First-principles data

crystal & space group & system & method & chroma C* & integrated solar absorptance A_sol of an optically flat surface [%] & visible light transmittance of a film 10 nm thick [%] & photon-energy span of the hyperbolic band [eV] & 633 nm reflectivity contrast between light polarizations [points] \\
\hline
ThBeAlC₂ & #156 & wavelength: 633, thickness: 10 & r²SCAN & 5 & 58 & 36 & 0.50 & 10 \\
CaYPd₄Au₂ & #139 & wavelength: 633, thickness: 10 & PBEsol & 3 & 46 & 19 & 0.00 & 6 \\